## RhAl in Pm-3m, dissolved Mo, rich limits set by the pure elements or spontaneous vacancies, ignoring other compounds
PBEsol on r2SCAN geometries results
remark: the same calculation in r2SCAN missed its lab check
Rh-rich equilibrium activation enthalpy of diffusion via V_Rh, with its most stable site as the zero of energy: 6.09 eV
activation energy for Al-vacancy-mediated diffusion at equilibrium under Rh-rich conditions, referenced to the most stable site: 3.03 eV
activation energy for Rh-vacancy-mediated diffusion at equilibrium under Al-rich conditions, referenced to the most stable site: 3.51 eV
Al-rich equilibrium activation enthalpy of diffusion via V_Al, with its most stable site as the zero of energy: 8.19 eV